r2SCAN+rVV10 gives MoZr3STe7 [P3m1] a volume of 28.3 Å^3/atom. DFT-r2SCAN gives Zn3Cu2PtZr3 [P-62m, No. 189] (remark: doubtful: it relaxed to a cell whose proportions differ from the given one's by over 8%) a volume of 16.6 Å^3/atom.